Q: What does DFT-HSE06 give for the point defect Na_Ga in ordered Ga0.125Al0.875N [Cm] (ordered alloy) (remark: the host's gap may be too narrow)?
A: The ε(+1/0) − E_v is 0.85 eV, the E_c − ε(+1/0) is 4.38 eV, the ε(0/-1) − E_v is 1.32 eV and the E_c − ε(0/-1) is 3.91 eV.

Task: estimate the r2SCAN on HSE06 geometries result for a Ti_Si-Cl_C pair in 4H-SiC (4H polytype, charge +1, spin 1, on the quasi-cubic site of C and the quasi-cubic site of Si, about Cs symmetry, nucleus: Si with 3 C at 1.83 to 1.84 Å and 2 Si at 2.61 to 2.62 Å, 4.14 Å from the atom with the most spin) (remark: the ground state is unsure).
Answer: Voronoi spin population of the atom 0.362 electrons

Q: What does B3LYP-D4/C-PCM give for the aqueous cleavage of the Si-O bond of SiF3-OZr(OH)3 (a cluster model of a silicate of Zr) by HF2⁻ (3 further explicit waters, etchant at 1 mol/L, associative path) (remark: this method missed its lab check; the metal has fewer neighbors than in many solids, so may react far more easily than its film; the metal may hold too few waters; forms with a further bridge, which can be much lower, were left out)?
A: The free-energy increase ΔG at 25 °C between the two states identified by ωB97M-V as setting the barrier is 59.1 kJ/mol.

Task: estimate the r2SCAN ΔSCF result for the O atom (of those within 4 Å) whose 1s level changes most at interstitial H (charge -1) in amorphous In-Ga-Zn-O (In:Ga:Zn = 4:2:3) (remark: not checked against measurements; a learned potential made the glass; without the cell's charged background, about 0.2 eV higher per unit of positive charge; some sites include a lasting rearrangement of the glass; most sites probably have a lower form).
Answer: mean O 1s core-level binding-energy shift over 24 sites (relative to the O mean in the defect-free film) -0.34 eV, O 1s core-level binding energy shift relative to the O average in the defect-free film (minimum over 24 sites) -1.13 eV and O 1s BE shift vs. the defect-free film's O mean (highest of 24 sites) 0.58 eV

Q: What does r2SCAN with HSE06 band edges give for the point defect Mn_Al in zinc-blende AlP (remark: this method missed its lab check on levels)?
A: The zero-phonon line energy E_ZPL for capture of an electron by the defect with charge 0 is 1.32 eV, the relaxation energy E_rel (electron capture, initial charge 0) is 0.21 eV, the average phonon energy ⟨ħω⟩ for electron trapping at a defect of charge 0 is 46 meV, the lower limit of the Huang-Rhys parameter for electron capture at q = 0 is 4.6, the classical barrier for electron capture by multiphonon emission at a center of charge 0 is 1.45 eV and the luminescence band width at room temperature for capture of an electron by the defect with charge 0 is 0.28 eV.

Q: What does PBEsol on r2SCAN geometries give for the point defect In_Ta in TaN [P-62m] (most stable of the symmetry-inequivalent sites, chemical-potential limits from the pure elements or the onset of spontaneous vacancies, other compounds neglected) (remark: not checked against measurements; may not be converged with the cell's size)?
A: The defect formation energy of dissolved In, Ta-rich chemical potentials, bulk In reference is 3.95 eV and the defect formation energy of dissolved In, N-rich chemical potentials, bulk In reference is 1.26 eV.

Task: estimate the r2SCAN + harmonic transition-state theory result for B migration by the interstitial mechanism in MoN [Pnma] (at rest B takes a site of N and pushes that atom out, in the fastest direction, along [001], under 1 bar each of B2H6 and H2, as if the solution stayed dilute and no compound formed) (remark: not checked against measurements; the defect's cell may have distorted, which slightly raises its energy).
Answer: log10 permeability in atoms/(m·s) at 100 °C -33.5, log10 permeability in atoms/(m·s) at 400 °C -6.1 and log10 permeability in atoms/(m·s) at 800 °C 6.7

Q: What does r2SCAN+rVV10 give for the reaction In-O + H2S → In-SH + H-O of one molecule with one In-O bond in non-crystalline In2O3 (2.32 Å bond (low-product choice), In attacked with 5 O neighbours, leaving O with 4 In neighbours at 90°, 105° and 135° to the bond) (remark: this method missed its lab check on reaction energies; a learned potential made the glass; other bonds change too; the search is unsure in glasses with a metal; the molecule falls apart with no barrier; includes a lasting rearrangement of the glass)?
A: The free energy change of the reaction at 25 °C with every gaseous species at 1 bar is 1.53 eV, the free energy change of the reaction at 400 °C with every gaseous species at 1 bar is 2.21 eV and the free energy change of the reaction at 900 °C with every gaseous species at 1 bar is 3.10 eV.

Task: estimate the DFT-r2SCAN result for Ge on La's site in hexagonal La2O3 [P-3m1] (net spin 0 μB at charge +1 and 1 μB at charge 0) (remark: one charge is never the lowest (negative U); the host also self-traps holes; such barriers missed their lab check, and real ones can be far lower).
Answer: height of the crossing point above the initial-state minimum in the configuration coordinate diagram, hole capture at q = 0 0.35 eV

Task: estimate the PBEsol ΔSCF on r2SCAN+rVV10 geometries result for a C atom (in C6H16NSi; bonded to 3 H and C; one of 4 alike) of reacted SiH3(NiPr2) (split into C6H16NSi (on Cu and O) and H (on Cu)) on clean Cu2O(111) slab (0.81 nm⁻² coverage) (remark: not checked against measurements; another termination may be more stable; the surface is metastable, as it has a lower form; includes a rearrangement of the slab; other products may be lower).
Answer: C 1s BE shift (reference: C attached to C and 3 H in SiH3(NiPr2) vapor) -0.30 eV

Task: estimate the r2SCAN+rVV10 result for a Si atom (in a molecule with no bond to the surface; bonded to 3 O and C) of intact adsorbed SiPh(OMe)3 on α-cristobalite SiO2(101) with OSiMe3 and OH coverages of 2.4 and 2.4 nm⁻² (0.61 nm⁻² coverage) (remark: one of several forms of this termination).
Answer: smallest bond length d(Si–O) 1.62 Å, longest Si–O bond length 1.64 Å, r(Si-C) 1.85 Å and height relative to the topmost heavy atom of the surface before adsorption 0.6 Å

Task: estimate the LAK on r2SCAN geometries result for an O atom (bonded to 1 In and 3 Zn; 2.75 Å from the defect) at an O vacancy (charge +2; the missing O was bonded to 2 In and 2 Zn; nearest metals Zn at 2.1 Å, Zn at 2.5 Å, In at 2.5 Å, Zn at 2.9 Å and In at 2.9 Å) in a-InZnO (In:Zn = 1:3) (remark: such values missed their lab check; a learned potential made the glass; includes a lasting rearrangement of the glass).
Answer: ¹⁷O quadrupole coupling constant (C_Q) -2.16 MHz